First-principles data

monoclinic ZrO2 (P21/c) by r2SCAN (remark: doubtful: it includes the strain energy of another functional's geometry) => energy difference ΔE with respect to the fluorite structure -55.30 meV per atom
m-hafnia by MACE-MPA-0 (machine-learned potential) => energy difference ΔE with respect to the fluorite structure -72.88 meV per atom